First-principles data

formula	symmetry	system	method	volume per atom [Å³ per atom]
Ge2SbGaTe5	P3m1	-4.5% biaxial strain in the (0001) plane	rev-vdW-DF2	27.1
LaPb2TaO6	Pmm2	-	r²SCAN	17.4
trigonal HfSn3S7Se	P3m1	-	PBE+D3(BJ)	22.7
CoNi3Al4	Im-3m	-1% biaxial strain in the (001) plane	MEAM (force field)	11.9